Simulation summary

MACE-MPA-0 (machine-learned potential) run on HfFe₄Al₈ intermetallic (I4/mmm), 5 GPa finished: elastic constant C44 = 74.92 GPa, Poisson's ratio (Hill average) = 0.252, longitudinal speed of sound in a polycrystal = 7.003 km/s, transverse speed of sound in a polycrystal = 4.033 km/s, elastic Debye temperature = 558.6 K
MACE-MPA-0 (machine-learned potential) run on Ni3CuAl2 (P3m1) finished: elastic constant C44 = 60.38 GPa, Poisson's ratio (Hill average) = 0.326, longitudinal speed of sound in a polycrystal = 5.707 km/s, transverse speed of sound in a polycrystal = 2.900 km/s, elastic Debye temperature = 420.7 K
EAM (force field) run on FeCoPt₅ intermetallic (R3m) finished: elastic constant C44 = 61.71 GPa, Poisson's ratio (Hill average) = 0.373, longitudinal speed of sound in a polycrystal = 4.273 km/s, transverse speed of sound in a polycrystal = 1.924 km/s, elastic Debye temperature = 269.2 K
WC run on magnesium mercury lead arsenide (MgHgPb₂As₄) (I4̄) finished: elastic constant C44 = 22.44 GPa, Poisson's ratio (Hill average) = 0.341, longitudinal speed of sound in a polycrystal = 3.212 km/s, transverse speed of sound in a polycrystal = 1.579 km/s, elastic Debye temperature = 169.8 K